Calculated properties

| formula | space group | case | functional | remark | result |
|---|---|---|---|---|---|
| Pt2Zr2O | #123 | - | SevenNet-0 (machine-learned potential) | - | bulk modulus 286 GPa |
| OsNi4 | Immm | - | r2SCAN meta-GGA | - | density 12.57 g/cm³; mean distance to the nearest neighbour 2.458 Å; lattice constant a 2.535 Å; lattice constant b 3.572 Å; lattice constant c 12.40 Å; mean distance from the Os site to its 12 nearest neighbours 2.523 Å |
| ordered PbS0.2Te0.8 | #166 | (11-20) plane strained biaxially by +1.5% | r2SCAN meta-GGA | - | theoretical band gap 0.9 eV |
| MnO | #166 | (0001) plane strained biaxially by -1.2% | DFT (PBEsol) | - | magnetic moment 0.0 μB per atom |
| NaCd2InS4 | #25 | - | r2SCAN meta-GGA | - | onset of strong absorption (10 per μm) 2.934 eV; reflectance at 589 nm 18.47 %; refractive index at 589 nm 2.494; extinction coefficient at 589 nm 0.166; refractive index at 193 nm 2.244; extinction coefficient at 193 nm 1.329 |
| ilmenite-type MgGeO3 | - | uniaxial [1-100] strain of -0.5% | DFT (PBEsol) | - | energy relative to the unstrained cell 0.256 meV/atom; uniaxial stress, positive in tension -1.446 GPa |
| PbMn2Cl6 | #162 | uniaxial [0001] strain of -1% | DFT-LDA | - | theoretical band gap 1.3 eV |
| C2Cl4N3P | #63 | under 1 GPa | MS0 | - | theoretical band gap 4.1 eV |
| Co2WSi3 | #115 | - | r2SCAN meta-GGA | - | theoretical smallest direct gap 0.629 eV |
| MgZr3Ir2NiZn2 | #38 | - | SevenNet-0 (machine-learned potential) | doubtful: it relaxed to a cell whose proportions differ from the given one's by over 8% | formation energy -0.6 eV per atom |
| Ag3Mn3VS8 | #166 | (0001) plane strained biaxially by +0.75% | DFT (PBEsol) | - | volume 17 Å³ per atom |
| Cu3AuS2 | R32 | +4.5% uniaxial strain along [0001], other dimensions held | GW (G0W0@r²SCAN) | - | theoretical smallest direct gap 1.758 eV |